DFT results

When the etch step SOCl2(g) → Cl (on 1 Ga) + SOCl (on 1 As) (SOCl2 breaking its S-Cl bond) on bare GaAs(110) (1.35 nm² cell) is calculated with r2SCAN+rVV10 (remark: charges from the smooth valence density), the total Bader charge of the atoms that came from the gas (at the transition state) is -0.30 e and the total Bader charge of the atoms that came from the gas (with the products adsorbed) is -0.83 e. When the reaction GeH4(g) → GeH3* + H* (dissociative adsorption; GeH3 goes to the In atom and H to the P atom) at the two atoms of one dimer (bare In and bare P) on clean InP (001) 2×4 mixed-dimer structure (lateral cell size 2.77 nm²) is calculated with r2SCAN+rVV10 (remark: charges from the smooth valence density), the total Bader charge of the atoms that came from the gas (at the transition state) is -0.18 e and the total Bader charge of the atoms that came from the gas (with the products adsorbed) is -0.64 e.